Simulation summary

DFT (r2SCAN) predicts that BH₅Rb₂ in No. 44 has a hole effective mass along [001] of 4.9 m_e, a b-axis hole effective mass of 6.3 m_e and a hole eff. mass (a direction) of 7.3 m_e.
r2SCAN+rVV10 gives Cs₂PbSe₄Sn₂ in No. 12 a b-axis hole effective mass of 0.25 m_e, a hole mass 16° off the a-axis of 1.6 m_e and an effective mass of holes at 16° to the ab-plane normal of 6.8 m_e.
DFT (r2SCAN) predicts that B₂K₂O₆Sn in No. 166 has a basal-plane hole effective mass of 1.1 m_e and a hole effective mass along [001] of 43 m_e.
r2SCAN+U gives Li₄NiO₆Pd in No. 5 an effective hole mass along the ab-plane normal of 3.1 m_e, a b-axis hole effective mass of 3.2 m_e and a hole eff. mass (a direction) of 7.2 m_e.
r2SCAN+rVV10 gives As₂Cl₂Cs₅ in No. 64 a hole effective mass along [001] of 21 m_e and a b-axis hole effective mass of 22 m_e.
r2SCAN+rVV10 predicts that H₈N₃Na in No. 20 has a b-axis hole effective mass of 2.2 m_e, a hole effective mass along [001] of 13 m_e and a hole eff. mass (a direction) of 14 m_e.
DFT (r2SCAN) predicts that SrInTaO5 in C2/c has an effective mass of holes at 18° to the ab-plane normal of 1.6 m_e, a hole mass 18° off the a-axis of 3.9 m_e and a b-axis hole effective mass of 7.5 m_e.
DFT (r2SCAN) gives CaO₈Rb₃V₂ in No. 12 a b-axis hole effective mass of 4.9 m_e, a hole mass 2° off the a-axis of 5.9 m_e and an effective mass of holes at 2° to the ab-plane normal of 20 m_e.
DFT (r2SCAN) predicts that MgO₆PtY₂ in No. 146 has a basal-plane hole effective mass of 2.5 m_e and a hole effective mass along [001] of 2.3 m_e.
DFT (r2SCAN) gives AuBa₂O₄Sc in No. 123 a basal-plane hole effective mass of 2.8 m_e and a hole effective mass along [001] of 1.1 m_e.
DFT (r2SCAN) gives YVS3 in Pnma a b-axis hole effective mass of 1.4 m_e, a hole effective mass along [001] of 3.6 m_e and a hole eff. mass (a direction) of 4.2 m_e.
DFT (r2SCAN) predicts that O₆PuRb₃Tl₂ in No. 12 has a b-axis hole effective mass of 1.8 m_e, a hole eff. mass (a direction) of 1.8 m_e and an effective hole mass along the ab-plane normal of 7.2 m_e.
DFT (r2SCAN) predicts that Ac₃N₈NpP₂ in No. 164 has a basal-plane hole effective mass of 0.54 m_e.
DFT (r2SCAN) gives Ga2O3 in R3m a basal-plane hole effective mass of 3.0 m_e and a hole effective mass along [001] of 0.60 m_e.
r2SCAN+rVV10 gives Ag₂CaCl₆Sr in No. 146 a basal-plane hole effective mass of 2.0 m_e and a hole effective mass along [001] of 1.3 m_e.
r2SCAN+rVV10 predicts that C₁₃H₁₄Cl₂N₂Zn in No. 11 has a hole mass 3° off the a-axis of 14 m_e, a b-axis hole effective mass of 25 m_e and an effective mass of holes at 3° to the ab-plane normal of 34 m_e.